First-principles data

triclinic PbSnGeCSi$_8$ (P1, #1) was studied in r²SCAN, where its volumetric mass density equals 4.261 g cm⁻³, its avg. NN distance r$_{NN}$ equals 2.232 Å, its a-axis lattice constant equals 6.707 Å, its b-axis lattice constant equals 6.714 Å, its unit-cell parameter c equals 6.716 Å and its average bond length from Ge to its 4 closest atoms equals 2.476 Å.

Within r²SCAN+rVV10, hexagonal VWTe$_4$ (P-6m2, #187) is found to have a volumetric mass density of 7.964 g cm⁻³, an avg. NN distance r$_{NN}$ of 2.714 Å, an a-axis lattice constant of 3.570 Å and a W-site bond length averaged over the 6 nearest neighbours of 2.728 Å.

Within r²SCAN, monoclinic ordered MgSiAs$_{0.5}$P$_{1.5}$ (C2, #5) is found to have a volumetric mass density of 2.646 g cm⁻³, an avg. NN distance r$_{NN}$ of 2.334 Å, an a-axis lattice constant of 11.76 Å, a b-axis lattice constant of 5.743 Å, a unit-cell parameter c of 5.782 Å and a β angle of the conventional unit cell of 118.8 degrees.

Cd2MgS2Te (P3m1) was studied in r²SCAN, where its volumetric mass density equals 4.413 g cm⁻³, its avg. NN distance r$_{NN}$ equals 2.579 Å, its a-axis lattice constant equals 4.263 Å, its unit-cell parameter c equals 10.54 Å and its Mg-site bond length averaged over the 4 nearest neighbours equals 2.606 Å.

orthorhombic AlZn$_2$LiLa (Imm2, #44) was studied in r²SCAN, where its volumetric mass density equals 4.975 g cm⁻³, its avg. NN distance r$_{NN}$ equals 2.695 Å, its a-axis lattice constant equals 4.383 Å, its b-axis lattice constant equals 4.422 Å, its unit-cell parameter c equals 10.46 Å and its Li-site bond length averaged over the 5 nearest neighbours equals 2.602 Å.

Within r²SCAN, In3GaBi4 (I-42m) is found to have a volumetric mass density of 7.045 g cm⁻³, an avg. NN distance r$_{NN}$ of 2.823 Å, an a-axis lattice constant of 6.656 Å, a unit-cell parameter c of 13.30 Å and a Bi-site bond length averaged over the 4 nearest neighbours of 2.883 Å.

monoclinic ordered GeS$_{1.5}$Se$_{0.5}$ (Pm, #6) was studied in r²SCAN+rVV10, where its volumetric mass density equals 4.295 g cm⁻³, its avg. NN distance r$_{NN}$ equals 2.426 Å, its a-axis lattice constant equals 5.982 Å, its b-axis lattice constant equals 3.461 Å, its unit-cell parameter c equals 5.984 Å and its β angle of the conventional unit cell equals 90.01 degrees.

Within r²SCAN, orthorhombic ordered Cd$_{0.25}$Mg$_{0.75}$Te$_{0.25}$S$_{0.25}$Se$_{0.5}$ (Amm2, #38) is found to have a volumetric mass density of 3.784 g cm⁻³, an avg. NN distance r$_{NN}$ of 2.573 Å, an a-axis lattice constant of 4.274 Å, a b-axis lattice constant of 8.587 Å, a unit-cell parameter c of 12.03 Å and a Mg-site bond length averaged over the 4 nearest neighbours of 2.600 Å.

orthorhombic BiNa$_2$Cs (Pmmn, #59) (at 3 GPa) was studied in HSE06, where its volumetric mass density equals 5.321 g cm⁻³, its avg. NN distance r$_{NN}$ equals 3.397 Å, its shortest Cs–X distance (X in the first shell) equals 3.400 Å, its longest Cs–X distance (X = first-shell neighbor) equals 5.548 Å and its volume change equals -26.85 %.

trigonal Al$_3$Ir (P-3m1, #164) was studied in r²SCAN, where its volumetric mass density equals 7.517 g cm⁻³, its avg. NN distance r$_{NN}$ equals 2.621 Å, its a-axis lattice constant equals 2.884 Å, its unit-cell parameter c equals 8.379 Å and its Ir-site bond length averaged over the 12 nearest neighbours equals 2.724 Å.

Within r²SCAN, trigonal IrKTe$_2$ (P-3m1, #164) is found to have a volumetric mass density of 7.154 g cm⁻³, an avg. NN distance r$_{NN}$ of 2.900 Å, an a-axis lattice constant of 4.110 Å, a unit-cell parameter c of 7.720 Å and a Te-site bond length averaged over the 3 nearest neighbours of 2.700 Å.

trigonal InMoTaC (P-3m1, #164) was studied in r²SCAN, where its volumetric mass density equals 11.11 g cm⁻³, its avg. NN distance r$_{NN}$ equals 2.350 Å, its a-axis lattice constant equals 3.141 Å, its unit-cell parameter c equals 14.12 Å and its Mo-site bond length averaged over the 3 nearest neighbours equals 2.125 Å.

Within r²SCAN, cubic InAu$_2$Pd (Fm-3m, #225) is found to have a volumetric mass density of 14.54 g cm⁻³, an avg. NN distance r$_{NN}$ of 2.837 Å, an a-axis lattice constant of 6.551 Å and a closest interatomic contact involving gold of 2.837 Å.

Cs2TeCl4IBr (I4mm) was studied in r²SCAN, where its volumetric mass density equals 3.767 g cm⁻³, its avg. NN distance r$_{NN}$ equals 2.902 Å, its a-axis lattice constant equals 7.863 Å, its unit-cell parameter c equals 10.58 Å, its mean nearest-neighbor distance d$_{NN}$(Br) equals 2.740 Å and its mean nearest-neighbor distance d$_{NN}$(I) equals 2.922 Å.

orthorhombic Zn$_3$Rh$_3$Ir$_3$VTa$_2$ (Imm2, #44) was studied in r²SCAN, where its volumetric mass density equals 14.50 g cm⁻³, its avg. NN distance r$_{NN}$ equals 2.635 Å, its a-axis lattice constant equals 4.073 Å, its b-axis lattice constant equals 12.20 Å, its unit-cell parameter c equals 6.892 Å and its average bond length from Ta to its 12 closest atoms equals 2.751 Å.

tetragonal Ir$_2$Fe$_5$CrN$_2$ (I4/mmm, #139) was studied in r²SCAN (remark: doubtful: two programs disagree under PBEsol), where its volumetric mass density equals 10.87 g cm⁻³.

Within r²SCAN, orthorhombic Ga$_2$AlAg$_3$Sc$_3$Li$_3$ (Imm2, #44) is found to have a volumetric mass density of 5.387 g cm⁻³, an avg. NN distance r$_{NN}$ of 2.762 Å, an a-axis lattice constant of 4.543 Å, a b-axis lattice constant of 13.63 Å, a unit-cell parameter c of 6.427 Å and an average bond length from Al to its 8 closest atoms of 2.781 Å.

L12 TiCo3 (Pm-3m) (+2.4% biaxial strain in the (110) plane) was studied in r²SCAN (remark: doubtful), where its volumetric mass density equals 7.841 g cm⁻³, its avg. NN distance r$_{NN}$ equals 2.495 Å, its shortest Co–X distance (X in the first shell) equals 2.495 Å, its longest Co–X distance (X = first-shell neighbor) equals 2.597 Å and its relative change in the (110) interplanar spacing equals -1.615 %.

tetragonal ZrBaN$_2$ (I-42d, #122) was studied in r²SCAN, where its volumetric mass density equals 5.480 g cm⁻³, its avg. NN distance r$_{NN}$ equals 2.250 Å, its a-axis lattice constant equals 6.006 Å, its unit-cell parameter c equals 8.622 Å and its closest interatomic contact involving zirconium equals 2.079 Å.

Within r²SCAN, trigonal PbGe$_9$Si$_2$ (P3m1, #156) is found to have a volumetric mass density of 5.377 g cm⁻³, an avg. NN distance r$_{NN}$ of 2.459 Å, an a-axis lattice constant of 4.026 Å, a unit-cell parameter c of 20.18 Å and a Pb-site bond length averaged over the 4 nearest neighbours of 2.654 Å.

Within r²SCAN, monoclinic ordered CaLaAl$_{1.5}$Ga$_{0.5}$Si$_2$ (Cm, #8) is found to have a volumetric mass density of 3.802 g cm⁻³, an avg. NN distance r$_{NN}$ of 2.677 Å, an a-axis lattice constant of 19.31 Å, a b-axis lattice constant of 4.182 Å, a unit-cell parameter c of 7.246 Å and a β angle of the conventional unit cell of 112.0 degrees.

Within r²SCAN, tetragonal AlZn$_2$Cu$_4$ (I4/mmm, #139) is found to have a volumetric mass density of 7.193 g cm⁻³, an avg. NN distance r$_{NN}$ of 2.553 Å, an a-axis lattice constant of 5.157 Å, a unit-cell parameter c of 7.150 Å and a Cu-site bond length averaged over the 6 nearest neighbours of 2.553 Å.

Within r²SCAN, orthorhombic In$_4$BSb$_5$ (Imm2, #44) is found to have a volumetric mass density of 5.736 g cm⁻³, an avg. NN distance r$_{NN}$ of 2.621 Å, an a-axis lattice constant of 4.428 Å, a b-axis lattice constant of 22.32 Å, a unit-cell parameter c of 6.321 Å and a B-site bond length averaged over the 4 nearest neighbours of 2.411 Å.

HfCuIn (P63/mmc) was studied in r²SCAN, where its volumetric mass density equals 10.89 g cm⁻³, its avg. NN distance r$_{NN}$ equals 2.745 Å, its a-axis lattice constant equals 4.510 Å, its unit-cell parameter c equals 6.180 Å and its Cu-site bond length averaged over the 11 nearest neighbours equals 2.923 Å.